DFT results

Bi2FInO4 (C2/m), (010)-oriented surface, t_film = 8.5 Å; HSE06 hybrid DFT; conduction band minimum below the vacuum level 3.46 eV
zinc cyanamide (ZnCN2) (R-3m), (11-20)-oriented surface, t_film = 9.7 Å; DFT-LDA; conduction band minimum below the vacuum level 3.96 eV
AlGa2InP4 (P3m1), (11-20)-oriented surface, t_film = 3.9 Å; GGA-PBEsol; conduction band minimum below the vacuum level 3.85 eV
O4SbTl (Cmmm), (010)-oriented surface, t_film = 10.8 Å; MS2; conduction band minimum below the vacuum level 6.95 eV
Ag2AlBO4 (I-4), (100)-oriented surface, t_film = 7.2 Å; HSE06 hybrid DFT; conduction band minimum below the vacuum level 3.61 eV
PtS2 (Fd-3m), (001) surface, 12.5 Å film; HISS+SOC; conduction band minimum below the vacuum level 5.16 eV
KPF6 (R-3), (11-20) surface, 14.6 Å film; GAM; conduction band minimum below the vacuum level 1.70 eV
O4SnZr (I-4m2), (100)-oriented surface, t_film = 4.0 Å; DFT-LDA; conduction band minimum below the vacuum level 5.11 eV
RbGdO2 (R-3m), (11-20) surface, 7.0 Å film; HISS; conduction band minimum below the vacuum level 0.87 eV
MgCd2STe2 (Cm), (010) surface, 8.8 Å film; PBEsol+D3(BJ); conduction band minimum below the vacuum level 3.58 eV
PbS (P63/mmc), (11-20) surface, 8.1 Å film; HLE17; conduction band minimum below the vacuum level 4.01 eV; vs experiment: PbS (Fm-3m): electron affinity = 4.6 eV (300 K)
AsLi2S4Tl (I-42m), (100)-oriented surface, t_film = 9.9 Å; HSE12+SOC; conduction band minimum below the vacuum level 3.67 eV
BiInO3 (Pna21), (010) surface, 8.4 Å film; HSEsol; conduction band minimum below the vacuum level 2.76 eV
F5KRb4 (I4/m), (110)-oriented surface, t_film = 12.4 Å; GGA-PBEsol; conduction band minimum below the vacuum level 0.74 eV
strontium selenite (SrSeO3) (P21/m), (100)-oriented surface, t_film = 4.2 Å; HSE06 hybrid DFT; conduction band minimum below the vacuum level 0.97 eV
hexagonal CsVCl3 (P63/mmc), (11-20) surface, 7.2 Å film; HSEsol (remark: not the ground state); conduction band minimum below the vacuum level 1.66 eV
GaIn3SSe3, neutral Se(S) in a sheet, 32 atoms/cell; r2SCAN meta-GGA (remark: doubtful); conduction band minimum below the vacuum level 4.27 eV
SrRuOsO6 (P312), (11-20) surface, 10.5 Å film; GGA-PBEsol; conduction band minimum below the vacuum level 4.60 eV
N2OZr2 (I4/mmm), (101)-oriented surface, t_film = 11.3 Å; r2SCAN+D3(BJ)-ATM+SOC; conduction band minimum below the vacuum level 2.63 eV
thorium tetrachloride (ThCl4) (I41/a), (001)-oriented surface, t_film = 12.8 Å; r2SCAN meta-GGA; conduction band minimum below the vacuum level 4.53 eV
MgHgZnS3 (Imm2), (010) surface, 8.0 Å film; mTASK; conduction band minimum below the vacuum level 3.15 eV
AsNaSr (F-43m), (110)-oriented surface, t_film = 15.1 Å; optB88-vdW; conduction band minimum below the vacuum level 2.96 eV
indium oxide (In2O3) (R-3), (11-20)-oriented surface, t_film = 5.5 Å; r2SCAN+D3(BJ)-ATM; conduction band minimum below the vacuum level 5.18 eV; vs experiment: In2O3 (Ia-3): electron affinity = 4.5 eV
GaAlSe3, Sn substituting for Ga in a sheet, 1 in 6; r2SCAN meta-GGA; conduction band minimum below the vacuum level 5.39 eV